We ran HSE06, with r2SCAN's spin-orbit correction and a shift set by hand on rock-salt PbSe (space group Fm-3m) (wavelength: 850, thickness: 600, diameter: 5, bias: 1.2, gap: HSE06, bands: hse06, shift: 0.11) (remark: with an input set by hand) and found that its calculated photodiode band gap is 0.28 eV.
We ran HSE06, with r2SCAN's spin-orbit correction on tetragonal InTlTe2 (space group I4/mcm) and found that its calculated photodiode band gap is 0.85 eV.
We ran HSE06, with r2SCAN's spin-orbit correction on α-Bi4P6Se18 and found that its calculated photodiode band gap is 1.56 eV.
We ran HSE06, with r2SCAN's spin-orbit correction on ordered CdSe0.2S0.8 (space group R3m) and found that its calculated photodiode band gap is 1.61 eV.
We ran HSE06, with r2SCAN's spin-orbit correction on TeO3 (space group R-3c) and found that its calculated photodiode band gap is 3.02 eV.
When AlZnSbTe (space group Pmm2) (wavelength: 355, thickness: 2000, diameter: 80, bias: 5, gap: HSE06, bands: semilocal) is calculated with HSE06, with r2SCAN's spin-orbit correction, the calculated photodiode band gap is 1.21 eV.
When HfSi2O6 (space group C2/c) is calculated with HSE06, with r2SCAN's spin-orbit correction, the calculated photodiode band gap is 7.42 eV.
When Sn2K2S5 (space group C2/c) is calculated with HSE06, with r2SCAN's spin-orbit correction, the calculated photodiode band gap is 2.40 eV.
When AlNaP2S6 (space group P-31c) (wavelength: 213, thickness: 1000, diameter: 30, bias: 2, gap: HSE06, bands: semilocal) is calculated with HSE06, without spin-orbit coupling, the calculated photodiode band gap is 3.61 eV.
When Mg2CdO3 (space group P-3m1) is calculated with HSE06, with r2SCAN's spin-orbit correction, the calculated photodiode band gap is 3.64 eV.
We ran HSE06, with r2SCAN's spin-orbit correction on SnZr3O8 (space group P-43m) and found that its calculated photodiode band gap is 5.77 eV.
When α-Al2O3 (space group R-3c) is calculated with HSE06, without spin-orbit coupling, the calculated photodiode band gap is 8.10 eV.
We ran HSE06, with r2SCAN's spin-orbit correction on HfS2 (space group P-3m1) (wavelength: 193, thickness: 2000, diameter: 80, bias: 5, gap: HSE06, bands: semilocal) and found that its calculated photodiode band gap is 2.04 eV.
When ordered Sr0.8Ca0.2O (space group I4/m) is calculated with HSE06, with r2SCAN's spin-orbit correction, the calculated photodiode band gap is 4.87 eV.
When W2Ag2O7 (space group P-1) (wavelength: 248, thickness: 2000, diameter: 50, bias: 3, gap: HSE06, bands: semilocal) is calculated with HSE06, with r2SCAN's spin-orbit correction, the calculated photodiode band gap is 2.83 eV.
We ran HSE06, with r2SCAN's spin-orbit correction on BaAg2SnS4 (space group I222) and found that its calculated photodiode band gap is 1.38 eV.
We ran HSE06, with r2SCAN's spin-orbit correction on Ca2HfO4 (space group Pbam) and found that its calculated photodiode band gap is 5.46 eV.
When Sb2Se3 (space group P2_1/c) is calculated with HSE06, with r2SCAN's spin-orbit correction, the calculated photodiode band gap is 1.42 eV.
When Bi4Ge3O12 (space group I-43d) (wavelength: 248, thickness: 2000, diameter: 80, bias: 5, gap: HSE06, bands: hse06) is calculated with HSE06, with r2SCAN's spin-orbit correction, the calculated photodiode band gap is 4.49 eV.
We ran HSE06, with r2SCAN's spin-orbit correction on TeS2 (space group R-3m) and found that its calculated photodiode band gap is 0.69 eV.
When ordered Hg0.5Cd0.5S (space group P3m1) is calculated with HSE06, with r2SCAN's spin-orbit correction, the calculated photodiode band gap is 1.15 eV.
When PbNa4O4 (space group Cmcm) (wavelength: 213, thickness: 1200, diameter: 40, bias: 3, gap: HSE06, bands: semilocal) is calculated with HSE06, with r2SCAN's spin-orbit correction, the calculated photodiode band gap is 2.90 eV.
We ran HSE06, with r2SCAN's spin-orbit correction on SnCdK2O4 (space group C2) and found that its calculated photodiode band gap is 3.23 eV.
When Al5La3O12 garnet (wavelength: 165, thickness: 2000, diameter: 80, bias: 5, gap: HSE06, bands: semilocal) is calculated with HSE06, with r2SCAN's spin-orbit correction, the calculated photodiode band gap is 5.23 eV.
We ran HSE06, with r2SCAN's spin-orbit correction on orthorhombic YLaO3 (wavelength: 160, thickness: 2000, diameter: 50, bias: 3, gap: HSE06, bands: semilocal) and found that its calculated photodiode band gap is 6.32 eV.
When alpha-quartz SiO2 (space group P3_221) is calculated with HSE06, without spin-orbit coupling, the calculated photodiode band gap is 7.78 eV.
When PbAl2S4 (space group Cccm) is calculated with HSE06, with r2SCAN's spin-orbit correction, the calculated photodiode band gap is 2.90 eV.
We ran HSE06, without spin-orbit coupling on CuPN2 (space group I-42d) and found that its calculated photodiode band gap is 3.27 eV.
We ran HSE06, with r2SCAN's spin-orbit correction on Bi3SbSe6 (space group P21/m) (wavelength: 430, thickness: 500, diameter: 20, bias: 1.2, gap: HSE06, bands: semilocal) and found that its calculated photodiode band gap is 1.03 eV.
When Mg3TeO6 (space group R-3) (wavelength: 213, thickness: 1200, diameter: 40, bias: 3, gap: HSE06, bands: semilocal, electron mobility: 36) is calculated with HSE06, with r2SCAN's spin-orbit correction (remark: with an input set by hand), the calculated photodiode band gap is 5.11 eV.
We ran HSE06, with r2SCAN's spin-orbit correction on TlTeI3 (space group P21/c) (wavelength: 355, thickness: 2000, diameter: 50, bias: 3, gap: HSE06, bands: semilocal) and found that its calculated photodiode band gap is 1.58 eV.
When Hg2CsBr4 (space group P1) (wavelength: 200, thickness: 2000, diameter: 80, bias: 5, gap: HSE06, bands: semilocal) is calculated with HSE06, with r2SCAN's spin-orbit correction, the calculated photodiode band gap is 2.92 eV.